Crystal & Case & Theory & Remark & Harmonic frequency ω [1/cm] \\
\hline
α-cristobalite SiO2(101) with 4.9 single silanols per nm² & band of the Al-O stretch of O bonded to two Al and C (mixed with the rock of CH3 bonded to C; skeletal bend at Al bonded to C and three O; one mode per cell) at the reacting site after the step O-SiMe3* + [AlMe2(OiPr)]2 → O-Al2Me3(OiPr)2* + SiMe4 (earlier: SiMe3(NMe2) binds at O-H and loses NMe2 as HNMe2), 1.6 nm² cell & DFT-PBEsol & such values missed their lab check in r2SCAN+rVV10; the product may have lower forms & 472 \\